First-principles data

OH-terminated α-cristobalite SiO<sub>2</sub>(101) with 4.9 single Si-OH groups per nm², band of the O-H stretch of weakly hydrogen-bonded OH bonded to Si (the lower in wavenumber of 2 such; one mode per cell) at the reacting site after the step Sn-O-H* + HfCl4 → Sn-O-HfCl3* + HCl (earlier: SnCl4 binds at O-H and loses Cl as HCl, then H2O replaces the grafted group's Cl with OH, releasing HCl (three times)), slab model with a cell area of 1.6 nm² / DFT-PBEsol (remark: not checked against measurements; the product may have lower forms; rough, from few k-points) / total in-plane IR intensity per cell (both components added) 500 km/mol
β-Si3N4(0001) with 6.0 NH2 and 6.0 NH per nm², band of the wag of NH2 bonded to Hf and Si (mixed with the twist of NH2 bonded to Hf and Si; the highest in wavenumber of 3 such; one mode per cell) at the reacting site after the step N-H* + HfCl4 → N-HfCl3* + HCl, 1.5 nm² cell / DFT-PBEsol (remark: not checked against measurements; the product may have lower forms; rough, from few k-points) / total in-plane IR intensity per cell (both components added) 68 km/mol
clean p(2×2)-reconstructed Si(100) surface with asymmetric dimers, band of the rock of CH3 bonded to C (mixed with the C-C stretch of CH3 bonded to C; rock of CH3 bonded to N; the lower in wavenumber of 2 such; 3 modes per cell) at the reacting site after the step Hf(NEtMe)4 → Hf(NEtMe)3* + NEtMe*, slab model with a cell area of 1.2 nm² / rev-vdW-DF2 (remark: not checked against measurements; the product may have lower forms) / infrared band strength per cell for out-of-plane polarisation 0.6 km/mol
bare a-InGaZnO<sub>4</sub>, band of the antisymmetric C-H stretch of CH3 bonded to Al (2 modes per cell) at the reacting site after the step AlMe2* → AlMe* + Me* (earlier: AlMe3 monomer dissociates at its bond to Me), slab model with a cell area of 1.2 nm² / rev-vdW-DF2 (remark: not checked against measurements; one small patch, and a learned potential made the glass; the product may have lower forms) / infrared band strength per cell for out-of-plane polarisation 1.8 km/mol
bare Ru(0001) surface, band of the skeletal bend at CH bonded to two C, Pt and Ru (the lower in wavenumber of 2 such; one mode per cell) at the reacting site after the step Pt(MeCp)Me3 → C9H15Pt* + H* (Pt(MeCp)Me3 dissociates at a C-H bond of the ring's methyl), slab model with a cell area of 1.0 nm² / r2SCAN+rVV10 (remark: not checked against measurements; the product may have lower forms) / infrared band strength per cell for out-of-plane polarisation 0.0 km/mol